First-principles data

## HfO2 on Si(001), Hf atom (bonded to 7 O at 2.06 to 2.23 Å; bonded to the added O; 2.3 Å into the amorphous HfO2 from the interface) at a Si dangling bond (backed by three Si) with added O (charge -1; 0.1 Å into the amorphous HfO2 from the interface) in a stack
HSE06 ΔSCF results
remark: atoms' shifts narrowly missed their lab check; one small model of the interface; the frozen core made Hf's shifts 21% too large in test molecules
core-level shift (CLS) of Hf 4f from its mean binding energy inside the pristine (defect-free) amorphous HfO2: -0.42 eV